Simulation summary

Task: estimate the DFT-HSE06 result for Nb on Mo's site beside an adatom of H in free-standing monolayer 2H-MoTe2 (remark: the same atoms are lower as another defect; such sites, shapes and spins missed their lab check).
Answer: Nb–H bond length to the nearest neighbor (q = 0) 1.83 Å, net Bader charge of Nb in the 0 charge state 1.18 e, H–Nb bond length to the nearest neighbor (q = 0) 1.83 Å, net Bader charge of H in the 0 charge state -0.24 e, Nb–Te bond length to the nearest neighbor (q = -1) 2.73 Å and net Bader charge of Nb in the -1 charge state 1.18 e